First-principles data

r²SCAN run on La2Sr2S3OCl2 [Pm] finished: total (electronic + ionic) dielectric constant = 8.3
GGA-PBEsol run on Zn3PbS4 [P-43m] finished: total (electronic + ionic) dielectric constant = 11.0